| crystal | system | functional | remark | result |
|---|---|---|---|---|
| amorphous In-Zn oxide (In:Zn = 5:1) | In atom (bonded to 6 O at 2.05 to 2.28 Å), defect-free, quenched sample 6 | r2SCAN with semicore states | such values missed their lab check, which had only other elements; a learned potential made the glass | ¹¹⁵In NQCC (C_Q) 205 MHz |
| In-Ga-Zn oxide (amorphous, 4:1:1 metal atomic ratio) | In atom (bonded to 4 O; 3.02 Å from the defect) at interstitial H (charge +1; as a hydroxyl; nearest metals In at 2.5 Å, Zn at 2.5 Å, In at 2.6 Å, In at 2.8 Å and In at 3.0 Å) | HSE06 on r2SCAN geometries | such values missed their lab check, which had only other elements; a learned potential made the glass; the sign means little, as η is near 1 | ¹¹⁵In NQCC (C_Q) -195 MHz |
| a-InGaO (In:Ga = 1:5) | In atom (bonded to 5 O; to 6 O without the defect; 2.19 Å from the defect) at an O vacancy (charge 0; the missing O was bonded to 1 In and 2 Ga; nearest metals Ga at 1.5 Å, Ga at 1.7 Å, In at 2.2 Å, Ga at 3.5 Å and Ga at 3.6 Å) | HSE06 on r2SCAN geometries | such values missed their lab check, which had only other elements; a learned potential made the glass | ¹¹⁵In NQCC (C_Q) -195 MHz |
| a-InZnO (In:Zn = 2:1) | In atom (bonded to 5 O; to 6 O without the defect; 2.37 Å from the defect) at an O vacancy holding one H (charge +1; as H on metal; the missing O was bonded to 4 In; nearest metals In at 2.1 Å, In at 2.2 Å, In at 2.4 Å, In at 2.8 Å and Zn at 3.7 Å) | HSE06 on r2SCAN geometries | such values missed their lab check, which had only other elements; a learned potential made the glass; the structure isn't a minimum in HSE06 | ¹¹⁵In NQCC (C_Q) -167 MHz |
| a-InZnO (In:Zn = 1:1) | In atom (bonded to 6 O; 3.84 Å from the defect) at an O vacancy with one H 2.2 Å away (charge -1; as H on metal; the missing O was bonded to 2 In and 1 Zn; the metals nearest to the vacant site are Zn at 1.7 Å, In at 1.7 Å, In at 1.9 Å, Zn at 3.1 Å and Zn at 3.5 Å) | r2SCAN | such values missed their lab check, which had only other elements; a learned potential made the glass; it may ionize in a larger cell; metals trap two of the electrons, and in HSE06 such forms are almost never as stable as charge +1 | ¹¹⁵In NQCC (C_Q) -191 MHz; asymmetry η_Q of the quadrupole coupling tensor 0.80 |
| a-InGaO (In:Ga = 2:1) | In atom (bonded to 5 O; 2.67 Å from the defect) at interstitial H (charge +1; as a hydroxyl; nearest metals In at 2.3 Å, In at 2.6 Å, In at 2.7 Å, In at 2.7 Å and Ga at 3.0 Å) | HSE06 on r2SCAN geometries | such values missed their lab check, which had only other elements; a learned potential made the glass | ¹¹⁵In NQCC (C_Q) 198 MHz |
| amorphous In-Zn oxide (In:Zn = 1:2) | In atom (bonded to 6 O at 2.11 to 2.63 Å), defect-free, quenched sample 3 | LAK on r2SCAN geometries | such values missed their lab check, which had only other elements; a learned potential made the glass | ¹¹⁵In NQCC (C_Q) 213 MHz |
| In-Ga-Zn oxide (amorphous, 3:2:1 metal atomic ratio) | In atom (bonded to 6 O; 3.54 Å from the defect) at an O vacancy holding one H (charge +1; as H on metal; the missing O was bonded to 2 In and 2 Ga; nearest metals Ga at 1.8 Å, Ga at 2.1 Å, In at 2.5 Å, In at 2.6 Å and In at 3.6 Å) | LAK on r2SCAN geometries | such values missed their lab check, which had only other elements; a learned potential made the glass | ¹¹⁵In NQCC (C_Q) 160 MHz |
| In-Ga-Zn oxide (amorphous, 2:3:1 metal atomic ratio) | In atom (bonded to 6 O; 3.68 Å from the defect) at interstitial H (charge -1; as H on metal; nearest metals Ga at 1.9 Å, Ga at 2.0 Å, In at 2.0 Å, Zn at 2.6 Å and In at 3.3 Å) | HSE06 on r2SCAN geometries | such values missed their lab check, which had only other elements; a learned potential made the glass; usually not the lowest form at this charge | ¹¹⁵In NQCC (C_Q) 107 MHz |
| In-Ga-Zn oxide (amorphous, 1:3:6 metal atomic ratio) | In atom (bonded to 5 O; 3.44 Å from the defect) at an O vacancy holding two H (charge +2; as one H on metal and a hydroxyl; the missing O was bonded to 1 Ga and 3 Zn; nearest metals Ga at 1.6 Å, Zn at 2.1 Å, Zn at 2.1 Å, Zn at 2.6 Å and In at 3.4 Å) | LAK on r2SCAN geometries | such values missed their lab check, which had only other elements; a learned potential made the glass | ¹¹⁵In NQCC (C_Q) 146 MHz |
| In-Ga-Zn oxide (amorphous, 10:1:1 metal atomic ratio) | In atom (bonded to 5 O; 3.46 Å from the defect) at an O vacancy with one H 2.5 Å away (charge -1; as H on metal; the missing O was bonded to 2 In and 1 Ga; the metals nearest to the vacant site are In at 1.4 Å, Ga at 1.6 Å, In at 2.2 Å, In at 3.2 Å and In at 3.5 Å) | LAK on r2SCAN geometries | such values missed their lab check, which had only other elements; a learned potential made the glass; metals trap two of the electrons, and in HSE06 such forms are almost never as stable as charge +1 | ¹¹⁵In NQCC (C_Q) 210 MHz |
| In-Ga-Zn oxide (amorphous, 1:2:1 metal atomic ratio) | In atom (neighbours O at 2.05, 2.17, 2.26 and 2.31 Å; H at 1.75 Å; nearest metal Ga at 2.92 Å; 1.75 Å from the defect) at an O vacancy holding one H (charge -1; as H on metal; the missing O was bonded to 2 In and 1 Ga; nearest metals Zn at 1.6 Å, Ga at 1.7 Å, In at 2.3 Å, In at 2.5 Å and In at 3.7 Å) | LAK on r2SCAN geometries | such values missed their lab check, which had only other elements; a learned potential made the glass; metals trap two of the electrons, and in HSE06 such forms are almost never as stable as charge +1 | ¹¹⁵In NQCC (C_Q) -409 MHz; asymmetry η_Q of the quadrupole coupling tensor 0.70 |
| a-InGaO (In:Ga = 3:1) | In atom (bonded to 6 O; 3.38 Å from the defect) at an O vacancy with one H 3.2 Å away (charge -1; as H on metal; the missing O was bonded to 4 In; the metals nearest to the vacant site are In at 1.8 Å, In at 1.8 Å, In at 2.4 Å, In at 3.8 Å and In at 3.8 Å) | r2SCAN | such values missed their lab check, which had only other elements; a learned potential made the glass; metals trap two of the electrons, and in HSE06 such forms are almost never as stable as charge +1 | ¹¹⁵In NQCC (C_Q) -254 MHz; asymmetry η_Q of the quadrupole coupling tensor 0.28 |
| In-Ga-Zn oxide (amorphous, 2:1:3 metal atomic ratio) | In atom (bonded to 6 O at 2.06 to 2.31 Å), defect-free, melt-quenched sample 6 | r2SCAN with semicore states | such values missed their lab check, which had only other elements; a learned potential made the glass | ¹¹⁵In NQCC (C_Q) -172 MHz |
| In-Ga-Zn oxide (amorphous, 5:1:3 metal atomic ratio) | In atom (bonded to 5 O; to 6 O without the defect; 2.74 Å from the defect) at interstitial H (charge +1; as a hydroxyl; nearest metals In at 2.5 Å, In at 2.6 Å, Zn at 2.6 Å, In at 2.7 Å and Zn at 2.7 Å) | r2SCAN | such values missed their lab check, which had only other elements; a learned potential made the glass | ¹¹⁵In NQCC (C_Q) 289 MHz; asymmetry η_Q of the quadrupole coupling tensor 0.56 |
| amorphous In2O3 | In atom (bonded to 6 O; 3.02 Å from the defect) at interstitial H (charge -1; as a hydroxyl; nearest metals In at 2.5 Å, In at 2.6 Å, In at 2.8 Å, In at 2.8 Å and In at 3.0 Å) | HSE06 on r2SCAN geometries | such values missed their lab check, which had only other elements; a learned potential made the glass; it may ionize in a larger cell; metals trap two of the electrons, and in HSE06 such forms are almost never as stable as charge +1; includes a lasting rearrangement of the glass | ¹¹⁵In NQCC (C_Q) -250 MHz |